formula, case, method, remark, isotropic part of the ⁷⁵As hyperfine interaction [MHz], axial hyperfine interaction parameter b for ⁷⁵As (where A∥ = a + 2b) [MHz]
As1 Ga1, "gallium vacancy defect, charge 0, spin 3/2, about C3v symmetry, nucleus: As with 4 Ga at 2.45 to 2.47 Å, 7.96 Å from the atom with the most spin, mean of 3 alike", PBEsol on HSE06 geometries, not a gapped ground state in this method; the isotropic part lacks core polarization; in a test radical the isotropic part was over 25% off the all-electron value, 7.42, 4.51
α-quartz SiO2, "arsenic-arsenic pair (As_Si–As_Si), charge +1, spin 1/2, about C1 symmetry, nucleus: As with 4 O at 1.68 Å, part of the defect, 3.15 Å from the atom with the most spin", r2SCAN on HSE06 geometries, this charge is never the stable one; the isotropic part lacks core polarization; in a test radical the isotropic part was over 25% off the all-electron value, -7.07, 4.57
Al1 N1, "arsenic substituting for aluminum, charge -1, spin 1/2, about Cs symmetry, nucleus: As with 2 N at 1.95 Å, part of the defect and with the most spin", r2SCAN on HSE06 geometries, this charge is never the stable one; the isotropic part lacks core polarization; in a test radical the isotropic part was over 25% off the all-electron value, 148, 199